Simulation summary

AlB2N3 (space group P3m1), (11-20) biaxial strain, ε = +2%; DFT-HSE06; computed direct band gap: 5.516 eV